According to r2SCAN, alpha-Li₃N (under biaxial strain of +1% in the (0001) plane) (remark: without LO-TO splitting) has an ω_max(Γ) of 685 cm⁻¹.